crystal & symmetry & method & remark & result \\
\hline
Pu$_4$MoO$_{10}$ & R$\bar{3}$m, #166 & r2SCAN meta-GGA & - & net moment 0.00 μB per atom \\
Sc$_2$PdPtSb$_2$ & Pm, #6 & r2SCAN with spin–orbit coupling & - & valence spin splitting 0.00 meV; conduction spin splitting 7 meV; conduction spin splitting coefficient α 0.16 eV Å \\
YNbRu$_2$ & P4/mmm, #123 & r2SCAN meta-GGA & - & colour CIELAB (L*) 80; colour CIELAB (a*) -4; colour CIELAB (b*) 4; colour CIELAB (C*) 5 \\
C$_{15}$H$_{15}$NO$_6$S & P$\bar{1}$, #2 & r2SCAN+rVV10 & - & mean electron mass 9.40 electron masses \\
ordered Ba$_{0.5}$Ca$_{0.5}$RhN & P$\bar{4}$m2, #115 & r2SCAN meta-GGA & - & quadrupole coupling size (N) 2.36 MHz; highest NQR line (N) 1.81 MHz \\
Tl$_3$LaPr$_2$Te$_6$ & C2/m, #12 & HSE06 hybrid DFT & 4f levels left out & calculated band gap 1.08 eV \\
Ta$_2$NbAl$_2$ & P4/mbm, #127 & r2SCAN meta-GGA & - & quadrupole coupling size (Nb) 8.09 MHz; highest NQR line (Nb) 1.35 MHz; field gradient Vzz (Al) 1.06 ×10²¹ V/m²; field gradient's asymmetry (Al) 0.56; quadrupole coupling size (Al) 3.75 MHz; highest NQR line (Al) 1.07 MHz \\
NaNiPaTe$_3$ & P2$_1$/m, #11 & r2SCAN+rVV10 & - & site moments (Ni) -0.23 μB; site moments (Pa) 0.30 μB \\
Y$_3$O$_2$(SeO$_3$)$_2$Cl & Pnma, #62 & r2SCAN with spin–orbit coupling & - & valence spin splitting 0.00 meV; valence spin splitting coefficient α 0.00 eV Å; conduction spin splitting 0.00 meV; conduction spin splitting coefficient α 0.00 eV Å \\
BiZrSi$_2$O$_8$ & I$\bar{4}$m2, #119 & r2SCAN meta-GGA & - & electrons per atom (filled shells, Si 3p) 0.8; band centre from the Fermi level (filled shells, Si 3p) -5.06 eV; electrons per atom (filled shells, O 2p) 5.0; band centre from the Fermi level (filled shells, O 2p) -3.57 eV \\
FeIn2TiO6 & P1 & r2SCAN+U & Some of its fitted couplings may be false, so none of these values can be relied on & Neel temperature 2.5 K; mean field temperature 3.4 K; Curie Weiss temperature -1.0 K; magnon bandwidth 0.61 meV; fastest magnon speed 0.25 km/s; slowest magnon speed 0.06 km/s \\
CdGe$_3$Br$_8$ & R$\bar{3}$m, #166 & r2SCAN meta-GGA & - & r2SCAN gap without the coupling 2.73 eV \\
Sc$_3$Hf$_3$NbN$_8$ & R$\bar{3}$m, #166 & r2SCAN meta-GGA & - & interband ε2 (0.5 eV) 4.4; interband ε2 (0.75 eV) 7.2; interband ε2 (1 eV) 3.8; interband ε2 (1.25 eV) 1.6; interband ε2 (1.5 eV) 1.2; interband ε2 (2 eV) 0.43 \\
Sc4Rh2AgIn & R-3m & r2SCAN meta-GGA & - & volume 18.7 Å³ per atom \\
Ti$_2$VCl$_6$ & C2/m, #12 & r2SCAN+U+rVV10 & - & electron mass (along b) 6.6 m_e \\
CaTmAgTe$_3$ & P2$_1$/m, #11 & r2SCAN+rVV10 shifted to the HSE06 gap & 4f levels left out & calculated onset above band gap 0.60 eV; onset of direct absorption at 10 per μm 2.75 eV; direct absorption at 589 nm 1.9 per μm; efficiency of an ideal solar cell 0.5 μm thick by direct absorption 18.6 % \\